DFT results

MACE-MPA-0 (machine-learned potential) run on Cu₅AuAg₂ [Immm] finished: Voigt–Reuss–Hill shear modulus = 37.60 GPa, isotropic Young's modulus in the Voigt–Reuss–Hill (VRH) scheme = 101.9 GPa, maximum phonon frequency at Γ (simulation cell) = 198.1 cm-1, energy relative to the Cmmm ordering = -7.595 meV/atom, polycrystalline Poisson's ratio ν (Hill average) = 0.355, longitudinal wave speed c_L in a polycrystal = 3.982 km/s
PET-OMat-S (machine-learned potential) run on Co2Pd3Ni3 [Pm] finished: lowest ω_opt(Γ) (< 0 if imaginary) = 113.9 cm-1
DFT-LDA run on Nb2MnFeIr2Al2 [P-4m2] (remark: without LO-TO splitting) finished: highest optical phonon frequency at Γ = 365 cm-1
r2SCAN meta-GGA run on IrTa [Pmma] finished: computed band-gap energy = 0.0 eV